DFT results

1. Na2SrBi3ReO13(0001) slab (#147), atoms: as cut: r2SCAN+rVV10 E_vac − E_VBM (semilocal DFT) 8.99 eV, electron affinity χ from a semilocal functional 7.28 eV
2. GeSi11C12 (Pm), (010) surface, against: water: r2SCAN+rVV10 E_vac − E_VBM (semilocal DFT) 5.92 eV, electron affinity χ from a semilocal functional 3.43 eV
3. Ca3GeO4(O2) (#62), (100) surface plane: r2SCAN+rVV10 E_vac − E_VBM (semilocal DFT) 3.31 eV, electron affinity χ from a semilocal functional -0.50 eV
4. Li6PbZnF12(01-12) slab (#148), atoms: as cut: r2SCAN+rVV10 E_vac − E_VBM (semilocal DFT) 7.50 eV, electron affinity χ from a semilocal functional 4.78 eV
5. CsBa3O(N3)2F3(001) slab (#12), atoms: as cut: r2SCAN+rVV10 E_vac − E_VBM (semilocal DFT) 6.22 eV, electron affinity χ from a semilocal functional 3.16 eV
6. Ba2MgTe3 (Pnma), (001) surface: r2SCAN+rVV10 (remark: from the mean of two faces 0.8 eV apart) E_vac − E_VBM (semilocal DFT) 4.84 eV, electron affinity χ from a semilocal functional 2.96 eV
7. LiAuF6 (R-3), (01-12) surface: r2SCAN+rVV10 E_vac − E_VBM (semilocal DFT) 9.99 eV, electron affinity χ from a semilocal functional 7.36 eV
8. Ag2Hg2NiF18 (P-3), (0001) surface: r2SCAN+rVV10 E_vac − E_VBM (semilocal DFT) 10.79 eV, electron affinity χ from a semilocal functional 9.22 eV
9. LiMgCd4Zn5InS12(001) slab (#10): r2SCAN+rVV10 E_vac − E_VBM (semilocal DFT) 7.00 eV, electron affinity χ from a semilocal functional 4.93 eV
10. Ba2SnB6O12(0001) slab (#148): DFT (r2SCAN) E_vac − E_VBM (semilocal DFT) 4.66 eV, electron affinity χ from a semilocal functional 0.94 eV